(11-20) ferroelectric lithium tantalate surface, 5.1 Å film by PBEsol → conduction band minimum below the vacuum level 2.37 eV